DFT results

* ScLaSe3 in P21/m: r²SCAN computed band gap 1.2 eV
* Pt4CoNiCu8 in P2/m: BEEF-vdW computed band gap 0.0 eV
* TlIn3ZrTe4 in P-1: HSE06 computed band gap 0.5 eV
* MgAgCu2 (100) surface in I-4m2, 5.8 Å film: r²SCAN computed band gap 0.0 eV
* Mg2AgGaS4 (100) surface in I-42m, 8.5 Å film: LDA computed band gap 1.5 eV
* AgRhAl4Cu4 in P4/m: r²SCAN computed band gap 0.0 eV
* IrPd3As8 (0001) surface in R-3, 3.5 Å film: HSE06 computed band gap 0.0 eV
* KZn4P3 in R-3m, (11-20) surface, 8.0 Å film: HSE06 computed band gap 1.8 eV
* Mn4Co3Ni in I4/mmm: r2SCAN+rVV10 computed band gap 0.0 eV
* La2Pd6Al (10-10) surface in P-3m1, 9.9 Å film: HSE06 computed band gap 0.0 eV
* ilmenite-type ZnGeO3 (10-11) surface, 8.2 Å film: GW (G0W0 from r2SCAN) computed band gap 4.5 eV
* ordered Ba0.5Sr0.5AgSn6 in I4/mmm: TM computed band gap 0.0 eV